Si(100)-(2×1), with one NH2 and one H on each dimer, and every NH2 on the same side of the row, surface Si atom (bonded to 3 Si, and to Cl of the adsorbate; 1.8 Å below the adsorbate-free surface's top heavy atom) beside reacted Cl2 (split into Cl (on Si) and Cl (with no bond to the surface)), coverage 0.85 per nm² by PBEsol ΔSCF on r2SCAN+rVV10 geometries (remark: other products may be lower) → Si 2p3/2 BE (vs. E_vac of the adsorbate-free surface, one-point calibration to experiment) 104.16 eV, ΔE_B(Si 2p3/2) relative to the substrate line 0.77 eV